r2SCAN meta-GGA gives a Si dangling bond with two C back-bonds and one N back-bond near the nitridated SiO2/4H-SiC(11-20) interface (0.6 Å into the 4H-SiC from interface 1, total charge 0, reaction: Si-H + HF → Si-F + H2) (remark: one path at one site in one model; the products have a lower arrangement; not checked against measurements) an energy of the final state relative to the neutral passivated site alone and HF in the gas of -0.56 eV.

HISS gives Si dangling bond back-bonded to two N and one O near the Si4O5N2/Si(001) interface (4.1 Å into the amorphous Si4O5N2 from interface 1, total charge 0, reaction: Si-H + HF → Si-F + H2) (remark: one path at one site in one model; an end point may not be fully relaxed; the path dips below its end; the products have a lower arrangement; not checked against measurements) an energy of the final state relative to the neutral passivated site alone and HF in the gas of -1.02 eV.

r2SCAN+rVV10 gives a Si dangling bond with two Ge back bonds and one O back bond near the interface between a HfO2/SiO2 stack and Si0.75Ge0.25(001) strained to the Si lattice constant (0.4 Å into the Si0.75Ge0.25 from interface 4, the lower (001) face of Si0.75Ge0.25 against SiO2, total charge 0, reaction: Si-H + HF → Si-F + H2) (remark: one path at one site in one model; the products have a lower arrangement; not checked against measurements) an energy of the final state relative to the neutral passivated site alone and HF in the gas of -1.51 eV.

HISS predicts that a Ga dangling bond (backed by three N) near the interface of Al2O3 on Al0.25Ga0.75N(0001) (0.9 Å into the Al0.25Ga0.75N from interface 1, the Ga face, (0001), of Al0.25Ga0.75N against Al2O3, total charge 0, reaction: Ga-H + HF → Ga-F + H2) (remark: one path at one site in one model; an end point may not be fully relaxed; the products have a lower arrangement; not checked against measurements) has an energy of the final state relative to the neutral passivated site alone and HF in the gas of 0.02 eV.